Si8Ge3C3Sn2 in Pm by PBEsol+D3 -> mean density of states in a window of roughly ±0.4 eV centred on EF 0.134 states/eV per atom
Nb2VN3 in Cm, +2.4% uniaxial strain along [100], other dimensions held by optB86b-vdW -> mean density of states in a window of roughly ±0.4 eV centred on EF 0.299 states/eV per atom
Ti4CoNiAl5 in Pm, (010)-plane biaxial strain: -1% by HISS -> mean density of states in a window of roughly ±0.4 eV centred on EF 0.329 states/eV per atom, elastic strain energy 2.716 meV per atom, ⟨σ∥⟩ (tension positive) -2.980 GPa
Y6PbGe3Si4 in P1, (001)-plane biaxial strain: -3% by PBEsol -> mean density of states in a window of roughly ±0.4 eV centred on EF 0.410 states/eV per atom, elastic strain energy 22.95 meV per atom, ⟨σ∥⟩ (tension positive) -5.988 GPa
Ir2BC3 in Fmm2 by HSE12s -> mean density of states in a window of roughly ±0.4 eV centred on EF 0.105 states/eV per atom
Mg3TaO4 in Cmmm by r2SCAN -> mean density of states in a window of roughly ±0.4 eV centred on EF 0.302 states/eV per atom
CaCu4As2 in P42/mnm, on the lattice of CaCu4P2 by rev-vdW-DF2 -> mean density of states in a window of roughly ±0.4 eV centred on EF 0.221 states/eV per atom
Y4CoCuPd in P2/m by LDA -> mean density of states in a window of roughly ±0.4 eV centred on EF 0.839 states/eV per atom
Fe2Pd7 in Fmmm, spins alternating (100) planes by PBEsol -> mean density of states in a window of roughly ±0.4 eV centred on EF 1.030 states/eV per atom, maximum atom-resolved spin moment 3.206 μ_B, ΔE relative to the FM-initialized calculation 85.13 meV per Fe atom
Ga2Sb4N3P3 in P3m1 by TASK -> mean density of states in a window of roughly ±0.4 eV centred on EF 0.345 states/eV per atom
ScGe3BiTe6 in R3m, at a pressure of 4 GPa by rev-vdW-DF2 (remark: doubtful: the average over energy may be far from the value at the Fermi level itself, and can even change the other way) -> mean density of states in a window of roughly ±0.4 eV centred on EF 0.298 states/eV per atom
Sc6As3Sb2Bi in C2/m by BEEF-vdW -> mean density of states in a window of roughly ±0.4 eV centred on EF 0.224 states/eV per atom